Calculated properties

At the HISS + one-dimensional multiphonon theory with HSE06 coupling level, the fluorine–hydrogen complex (F_{O}–H_{i}) in monoclinic hafnia (P21/c, no. 14) (on the O site with 3 Hf neighbours at a mean 2.08 Å, net spin 0 μB at charge 0 and 1 μB at charge -1) (remark: one charge is never the lowest (negative U); from an extrapolated curve; such values missed their lab check badly, and real capture can be far faster) shows a direct multiphonon electron capture cross-section at room temperature, charge state 0 of 1.8e-16 cm².
According to r2SCAN+rVV10//rev-vdW-DF2, atomic Cl adsorbed on Co(0001) (remark: the same calculation in rev-vdW-DF2 missed its lab check) has an adsorbate binding energy (negative = attractive) of -4.02 eV and an E_form using HCl gas and H2 gas as references of -1.75 eV.
At the PBEsol level, In-doped AlN in the planar-constrained layered hexagonal phase (16.7% overall cation substitution, dopants only in every other (0001) plane) (stress-free, Al40In8N48 cell) (remark: not checked against measurements) shows a lattice parameter a of 3.372 angstrom and a unit-cell dimension along the c axis of 4.331 angstrom.
At the transition-state theory on ωB97M-V//PBE0-D3(BJ) level, the gas-phase reaction HfCl3(NHtBu) → HfCl3(NH2) + Me2C=CH2 (remark: not checked against measurements) shows a log10 of the first-order rate coefficient at the high-pressure limit, in s⁻¹, at 200 °C of -15.6, a log10 of the first-order rate coefficient at the high-pressure limit, in s⁻¹, at 300 °C of -10.3 and a log10 of the first-order rate coefficient at the high-pressure limit, in s⁻¹, at 400 °C of -6.6.
At the r²SCAN level, an In atom (bonded to 5 O; 3.93 Å from the defect) at an O vacancy holding two H (charge 0; as two H on metals; the missing O was bonded to 2 In, 1 Ga and 1 Zn; nearest metals Zn at 2.0 Å, Ga at 2.4 Å, In at 2.5 Å, In at 2.5 Å and Ga at 3.3 Å) in low-density non-crystalline InGaZnO4 (mass density 4.75 g/cm³) (remark: such values missed their lab check, which had only other elements; a learned potential made the glass; the sign means little, as η is near 1) shows a C_Q (e²qQ/h) of ¹¹⁵In of 254 MHz and an EFG tensor asymmetry of 0.98.
At the transition-state theory on HSE06-D3(BJ)//r2SCAN+rVV10 level, the reaction MoOF4 → MoOF3* + F* (opening one of the surface's Si-O bonds) on a-SiO2 with a surface OH coverage of 4.1 per nm² (1.45 nm² cell, gas at 10 Pa) (remark: r2SCAN+rVV10 missed its lab check on sticking probabilities; one patch of a glass that a learned potential made; the product can fall back, so it assumes a further step that takes 1 s; the slab has a lower form; with estimated vibrations) shows a log₁₀ of the net reaction rate per surface site (s⁻¹) at 150 °C, side reactions ignored of 0.8, a log₁₀ of the net reaction rate per surface site (s⁻¹) at 250 °C, side reactions ignored of -0.7, a log₁₀ of the net reaction rate per surface site (s⁻¹) at 350 °C, side reactions ignored of -2.8 and a log₁₀ of the net reaction rate per surface site (s⁻¹) at 450 °C, side reactions ignored of -4.3.
According to CCSD(T)//ωB97X-D3(BJ), gaseous Co(O)H (name: hydridooxocobalt) (remark: not checked against measurements; an electronic state is unsure) has an ionisation energy (vertical) of 10.94 eV.
According to r²SCAN, heavily tellurium-doped GaAs (F-43m, 1.4×10²¹ dopant atoms/cm³ on 6.25% of the arsenic sites) (periodic array of neutral dopants, at the undoped r2SCAN lattice, no spin-orbit coupling) (remark: not checked against measurements) has a M_rms·V_cell for dopant scattering of electrons (q = 1.11 Å⁻¹, states 0.41 eV from Ec) of 12 eV Å³.
According to r2SCAN+rVV10, a free-standing rutile (P42/mnm) TiO2(001) slab with 10 cation layers (bare) (remark: the same calculation in HSE06 missed its lab check; the k-mesh can miss a band edge) has a mean bulk-based ionization potential (IP) of the top and bottom surfaces of 5.96 eV.
According to r²SCAN, a freestanding NW (wire axis ∥ [111], D = 1.27 nm) of aluminum (Al) (Fm-3m, no. 225) (55 atoms per repeat, 300 K, current along the wire) (remark: not checked against measurements) has a ballistic conductance of 10.3 G₀, an area-specific ballistic conductance G_bal/A of 0.634 ×10¹⁵ S/m², a ratio of ballistic conductance per cross-sectional area to that of the bulk of 0.451 and a bulk-normalized conductivity (CRTA, same τ as bulk) of 0.291.
At the harmonic transition-state theory on optB88-vdW//rev-vdW-DF2 level, the dissociation step *Ru(CO)3 → *Ru(CO)2 + *CO on the (10-15) facet of Ru (remark: the same calculation in rev-vdW-DF2 missed its lab check on barriers) shows a log₁₀ of the forward rate constant kf (s⁻¹) at 200 °C of 13.0, a log₁₀ of the forward rate constant kf (s⁻¹) at 300 °C of 13.0, a log₁₀ of the forward rate constant kf (s⁻¹) at 400 °C of 13.1 and a log₁₀(k_−1/s⁻¹), reverse step, per site with θ = 1 for each reacting adsorbate, T = 300 °C of 11.3.
At the r2SCAN+rVV10 level, the reaction [C2F3O2]* + MoO2Cl2 → Cl* + [C2F3O2]MoO2Cl* at a full inhibitor layer of CF3COOH (bound by CF3COOH + OH* → C2O2F3* + H2O; 3.6 per nm²) on amorphous Al2O3 with 7.2 OH per nm² (1.11 nm² cell) (remark: one patch of a glass that a learned potential made; the slab has a lower form) shows a partial charge of the reacting Al atom at the transition state from Bader analysis of 2.58 e, a partial charge of the reacting O atom at the transition state from Bader analysis of -1.27 e, a partial charge of the reacting Mo atom at the transition state from Bader analysis of 2.52 e and a partial charge of the reacting Cl atom at the transition state from Bader analysis of -0.69 e.
According to r2SCAN+rVV10, SiH2Cl2 adsorption on NH2- and H-covered Si(100)-2×1, one NH2 and one H per dimer, all NH2 on the same side of the row (coverage 0.85 per nm², intact) (remark: at best metastable, as a reacted form is lower in r2SCAN+rVV10) has a Q_Bader(adsorbate), net of -0.07 e and a vacuum level shift upon adsorption of 0.64 eV.
At the ωB97M-V//ωB97X-D3(BJ) level, the removal of one oxygen atom from an isolated SnOBr2 molecule to leave SnBr2 (remark: not checked against measurements) shows a ΔE_diss(0 K) of 2.29 eV.
According to r2SCAN+rVV10//rev-vdW-DF2, COOH adsorbed on F-precovered Mo(110) with 7.1 F atoms per nm² (1.12 nm² cell) (remark: the same calculation in rev-vdW-DF2 missed its lab check on clean surfaces) has a formation energy w.r.t. H2O(g) + CH4(g) + H2(g) of 0.85 eV and a coverage-induced change in adsorption energy from the clean surface (positive if weaker) of 0.25 eV.
At the r2SCAN + a Boltzmann size-effect model level, PdAl2 (Fm-3m) ((001) top surface, current along [110], single crystal with fully diffuse surfaces) (remark: not checked against measurements; its bulk resistivity comes from a calculation that missed its lab check) shows a resistivity at 295 K for a film thickness of 5 nm of 14.4 μΩ cm, a resistivity at 295 K for a film thickness of 10 nm of 10.6 μΩ cm and a resistivity at 295 K for a film thickness of 20 nm of 8.44 μΩ cm.
According to TASK, half-Heusler MgPtSb (F-43m, no. 216) (remark: not checked against measurements) has an areal ballistic conductance for transport normal to the (001) plane of 0.646 ×10¹⁵ S/m², an areal ballistic conductance for transport normal to the (110) plane of 0.635 ×10¹⁵ S/m², an areal ballistic conductance for transport normal to the (111) plane of 0.664 ×10¹⁵ S/m² and a ballistic conductance per area, mean over all planes of 0.648 ×10¹⁵ S/m².
At the PBE0-D3(BJ)/SMD//B3LYP-D4 level, the aqueous cleavage of the Si-O bond of Si(OH)3-OSiH3 (a cluster model of SiO2) by water (helped by NH4⁺) (3 further explicit waters, etchant at 1 mol/L, associative path) (remark: this method missed its lab check) shows a maximum Gibbs energy rise from the reactants or any minimum to a later transition state at 25 °C of 81.7 kJ mol⁻¹ and a decadic logarithm of the Eyring–Polanyi rate per bond in s⁻¹ at 25 °C with etchant at 1 mol dm⁻³ of -1.5.
At the ωB97M-V/SMD//B3LYP-D4 with no outer waters level, the aqueous equilibrium [Ga(H2O)6]³⁺ + H2PO4⁻ ⇌ [Ga(H2PO4)(H2O)5]²⁺ + H2O (ligand, in any protonation state: phosphate) (remark: this method missed its lab check; the method's mean absolute error on like measurements is 8.1 log units) shows a log stability constant (log₁₀ K) at 25 °C of 11.2 and a standard reaction free energy ΔG° at 25 °C of -64.2 kJ mol⁻¹.
According to ωB97M-V without VV10//ωB97X-D3(BJ), gaseous MoF2Cl3 (name: trichlorodifluoromolybdenum) (remark: not checked against measurements) has an average static electronic dipole polarizability of 13.6 Å3.
According to rev-vdW-DF2//r2SCAN+rVV10, HfCl4/a-Si3N4 (4.3 NH2 nm⁻², 4.3 NH nm⁻²) (coverage 0.86 per nm², intact) (remark: not checked against measurements; one small patch, and a learned potential made the glass; the surface is metastable, as it has a lower form) has an electronic adsorption energy ΔE_ads, exothermic negative of -1.84 eV.
According to r2SCAN-D4//ωB97X-D3(BJ), the gas-phase electron-impact dissociative ionization e + SnH2Cl2 → SnH2Cl⁺ + Cl + 2e (remark: not checked against measurements) has a thermodynamic threshold energy at 0 K of 11.79 eV.
At the HSE06 level, Ge-doped polar orthorhombic (Pca2_1) ZrO2 with Ge on 6.25% of the cation sites and uncompensated vacancies on 1.56% of the O sites (stress-free, one quasi-random Zr30Ge2O63 cell, single domain, axis 1 the long one and 3 along the polarization as counted from fluorite) (remark: not checked against measurements) shows a piezoelectric charge constant d33 of -2.0 pm/V, a piezoelectric charge constant d31 of -5.0 pm/V, a piezoelectric charge constant d32 of -2.4 pm/V, a piezoelectric charge constant d15 of -7.7 pm/V, a piezoelectric charge constant d24 of 9.2 pm/V and a d33,f of a substrate-clamped film along the c axis of -3.97 pm/V.
According to PBEsol, the Ga2S3 analogue of monolayer α-In2Se3 (at +1% biaxial strain, relaxed from a polar start, fourfold metal below and sixfold above) (remark: not checked against measurements) has a valence band maximum with respect to the top-surface vacuum level of -6.849 eV and a vacuum-aligned CBM (top-side vacuum reference) of -5.187 eV.